DFT results

crystal  symmetry  theory  result
Sn2Bi4Pb5Te11Se2  #2  DFT-r2SCAN  magnetic moment 0.00 μ_B/atom
Ge3SiO8  Immm  DD-RSH-CAM with spin-orbit coupling  calculated Eg^dir − Eg (DD-RSH-CAM) 0.00 eV